anti-ThCr2Si2-type Gd2BiO2(100) slab, 7.7 Å film by DFT-HSE06 (remark: doubtful) => density of states within about 0.2 eV of the Fermi level 0.134 states/eV per atom, spin polarisation near the Fermi level 5.81 %
Ge2 Hf2 Ti1 (space group C2/m) by rev-vdW-DF2 => density of states within about 0.4 eV of the Fermi level 0.691 states/eV per atom
Al4 Pd1 Pt3 Sr2 (space group P-4m2), neutral Pt antisite on the Al site (Pt_Al) (site 2 of 3), 30-atom cell by DFT-HSE06 => density of states within about 0.4 eV of the Fermi level 0.364 states/eV per atom
B4 Mo2 Nb1 V1(010) slab (space group Amm2), 7.9 Å film by HISS => calculated band gap 0.0 eV